{"compound": "3C-SiC(001)-2×1, otherwise covered with H", "system": "reaction CH3Cl(g) → CH3* + Cl* (dissociative adsorption) at the two atoms of one dimer (bare Si and bare Si), surface cell area 1.52 nm²", "method": "HSE06-D3(BJ)//r2SCAN+rVV10", "remark": "not checked against measurements", "energy of adsorption before reaction, with negative values for bound states [eV]": -0.85, "product energy referenced to the separated reactants [eV]": -4.80}
{"compound": "ZnO", "system": "P substitutional on O, overall spin moment 0 μB when the defect charge is +1, 1 μB when it is 0", "method": "DD-r2SCAN", "remark": "one charge is never the lowest (negative U); a lower electronic state was found; such values missed their lab check", "lattice relaxation energy in charge state +1, starting from the relaxed structure of charge state 0 [eV]": 1.23}
{"compound": "Al(N(CH3)2)3 adsorbed on Al/Ru-terminated RuAl(110)", "method": "optB88-vdW//rev-vdW-DF2", "remark": "the same calculation in rev-vdW-DF2 missed its lab check", "adsorption energy E_ads (negative = bound) [eV]": -2.93, "ΔE_form (ref. Al(s), CH4(g), NH3(g), H2(g)) [eV]": 1.70}
{"compound": "amorphous oxide with a metal composition of In:Ga:Zn = 1:1:2", "system": "Ga atom (bonded to 4 O; 2.54 Å from the defect) at interstitial H (charge -1; as H on metal; nearest metals Zn at 1.6 Å, Zn at 1.9 Å, Ga at 2.5 Å, Zn at 2.6 Å and Ga at 3.0 Å)", "method": "r2SCAN", "remark": "not checked against measurements; a learned potential made the glass; usually not the lowest form at this charge; without the cell's charged background, about 0.2 eV higher per unit of positive charge; with the core hole its sign may differ", "initial-state Ga 1s core-level shift (CLS) from the mean Ga binding energy in the defect-free film [eV]": -0.09, "initial-state chemical shift of the Ga 1s XPS binding energy from the same atom's defect-free value [eV]": 0.02}
{"compound": "bare Ge(100), with buckled dimers (p(2×2))", "system": "C atom (in CH3; bonded to 3 H, and to Ge of the surface) of the adsorbed product of the step InMe3 → InMe2* + Me*, coverage 0.78 per nm²", "method": "PBEsol ΔSCF on r2SCAN+rVV10 geometries", "remark": "not checked against measurements; the product may have lower forms", "C 1s XPS chemical shift vs. gas-phase In(CH3)3 (C bonded to 3 H and In) [eV]": -0.87}
{"compound": "α-quartz SiO2", "space_group": "P3221", "system": "Al substitutional on Si complexed with the Li interstitial, charge -1, spin 1/2, about C1 symmetry, nucleus: Li with 4 O at 1.83 to 1.96 Å, 1 Al at 2.56 Å and 1 Si at 2.62 Å, part of the defect, 3.45 Å from the atom with the most spin", "method": "r2SCAN on HSE06 geometries", "remark": "this charge is never the stable one", "isotropic HFCC of ⁷Li [MHz]": 11.9, "⁷Li dipolar hyperfine coupling T (A∥ = a_iso + 2T) [MHz]": 1.58, "C_Q(⁷Li) [MHz]": 0.08, "spin-up minus spin-down electron count in the atom's Voronoi cell [electrons]": 0.015}
{"compound": "bare Pt(111)", "system": "Ni atom (in C3NiO3; bonded to 3 C, and to 3 Pt of the surface) of the adsorbed product of the step Ni(CO)4 → Ni(CO)3* + CO*, coverage 0.94 per nm²", "method": "PBEsol ΔSCF on r2SCAN+rVV10 geometries", "remark": "its lab check passed, but had no case like this; the program warned about the relaxation's electronic state; its calibration, in a metal, may not carry over; the product may have lower forms; less sure for a transition metal in a compound", "binding energy of the Ni 2p3/2 photoemission line (zero at the Fermi level, calibrated using one measured line) [eV]": 853.27}
{"compound": "gaseous CrO2(OH)(OtBu)⁺", "system": "doublet, cation of: (tert-butoxo)(hydroxo)dioxochromium", "method": "ωB97X-D3(BJ)", "remark": "the ion is at best metastable", "Cr partial atomic charge (Hirshfeld) [e]": 0.87, "net Hirshfeld charge on each monatomic O ligand of the central Cr [e]": -0.20, "Hirshfeld (stockholder) charge of coordinated OH [e]": -0.02, "net Hirshfeld charge on the OtBu ligand [e]": 0.56, "Hirshfeld atomic spin population of chromium": -0.07, "Hirshfeld spin density on each terminal O of the central Cr atom": 0.05}